DFT results

| formula | space group | theory | result |
|---|---|---|---|
| Pd4Si | Cmmm, No. 65 | DFT (r2SCAN) | ε″ (interband, 3 eV) 12; ε″ (interband, 5 eV) 5.7 |
| Sc2TiRh5B2 | P4/mbm | DFT (r2SCAN) | ε″ (interband, 3 eV) 21; ε″ (interband, 5 eV) 13 |
| La3Si3Cl2 | C2/m | r²SCAN+rVV10 | ε″ (interband, 0.5 eV) 15; ε″ (interband, 0.75 eV) 14; ε″ (interband, 1 eV) 9.2; ε″ (interband, 1.25 eV) 10; ε″ (interband, 1.5 eV) 9.3; ε″ (interband, 2 eV) 12 |
| Sr2Au5Sn2 | C2/m | DFT (r2SCAN) | ε″ (interband, 3 eV) 8.3; ε″ (interband, 5 eV) 4.8 |
| Pd6Sb2P | P-62m, No. 189 | DFT (r2SCAN) | ε″ (interband, 0.5 eV) 77; ε″ (interband, 0.75 eV) 26; ε″ (interband, 1 eV) 18; ε″ (interband, 1.25 eV) 20; ε″ (interband, 1.5 eV) 24; ε″ (interband, 2 eV) 21 |
| Sr2CuZn5 | Cmcm, No. 63 | DFT (r2SCAN) | ε″ (interband, 3 eV) 6.5; ε″ (interband, 5 eV) 3.8 |
| NiPd2Zn | I4/mmm, No. 139 | DFT (r2SCAN) | ε″ (interband, 3 eV) 11; ε″ (interband, 5 eV) 4.9 |
| Ca6MgZn5 | Cmmm | DFT (r2SCAN) | ε″ (interband, 3 eV) 5.2; ε″ (interband, 5 eV) 3.1 |
| CoVSe4 | Cm, No. 8 | r²SCAN+rVV10 | ε″ (interband, 3 eV) 13; ε″ (interband, 5 eV) 7.4 |
| ScZrAs2 | I41/amd | DFT (r2SCAN) | ε″ (interband, 3 eV) 13; ε″ (interband, 5 eV) 10 |
| Li2Pd2Cd2InSn | P-4m2, No. 115 | DFT (r2SCAN) | ε″ (interband, 3 eV) 12; ε″ (interband, 5 eV) 4.9 |
| Y2PdAg | P4/mmm, No. 123 | DFT (r2SCAN) | ε″ (interband, 0.5 eV) 31; ε″ (interband, 0.75 eV) 17; ε″ (interband, 1 eV) 13; ε″ (interband, 1.25 eV) 10; ε″ (interband, 1.5 eV) 7.0; ε″ (interband, 2 eV) 7.4 |
| NbCo5 | Cmmm, No. 65 | DFT (r2SCAN) | ε″ (interband, 0.5 eV) 51; ε″ (interband, 0.75 eV) 47; ε″ (interband, 1 eV) 51; ε″ (interband, 1.25 eV) 46; ε″ (interband, 1.5 eV) 39; ε″ (interband, 2 eV) 38 |
| Y4SiSeS2 | P2/m | DFT (r2SCAN) | ε″ (interband, 3 eV) 6.3; ε″ (interband, 5 eV) 5.6 |
| YPt2Al | P63/mmc, No. 194 | DFT (r2SCAN) | ε″ (interband, 0.5 eV) 66; ε″ (interband, 0.75 eV) 58; ε″ (interband, 1 eV) 33; ε″ (interband, 1.25 eV) 21; ε″ (interband, 1.5 eV) 19; ε″ (interband, 2 eV) 11 |
| π-phase Mg3FeAl9Si5 | - | DFT (r2SCAN) | ε″ (interband, 0.5 eV) 41; ε″ (interband, 0.75 eV) 55; ε″ (interband, 1 eV) 47; ε″ (interband, 1.25 eV) 42; ε″ (interband, 1.5 eV) 29; ε″ (interband, 2 eV) 28 |